Simulation summary

We ran LDA on the point defect Mo_Se⁰ (site 3 of 6) in monoclinic MoWTaSe₆ (space group Cm) (simulation box of 27 atoms) and found that its DOS within ~0.4 eV of EF is 0.332 states/eV per atom.
When the point defect Ni_Co in cubic CoMn₂Cr (space group Fm-3m) (1 of 8 replaced) is calculated with r2SCAN (remark: doubtful), the DOS within ~0.4 eV of EF is 0.339 states/eV per atom, the spin polarization near the Fermi level is 78.52 %, the cell spin magnetic moment is 41 Bohr magnetons and the highest spin magnetic moment among all atomic sites is 3.493 Bohr magnetons.
When a neutral Ni vacancy (site 3 of 4) in Hf2PdNi9 (space group P4/mmm) (48-atom cell) is calculated with PBEsol, the DOS within ~0.4 eV of EF is 1.110 states/eV per atom, the spin polarization near the Fermi level is -9.93 %, the cell spin magnetic moment is 2.654 Bohr magnetons and the highest spin magnetic moment among all atomic sites is 0.232 Bohr magnetons.
When the point defect Te_S (next to 1 Cu, 1 Mn and 2 Zr) in orthorhombic ZrMnCuS₄ (space group Imma) (1 of 16 replaced) is calculated with r2SCAN, the DOS within ~0.4 eV of EF is 0.290 states/eV per atom, the spin polarization near the Fermi level is 82.11 %, the cell spin magnetic moment is 16 Bohr magnetons and the highest spin magnetic moment among all atomic sites is 4.134 Bohr magnetons.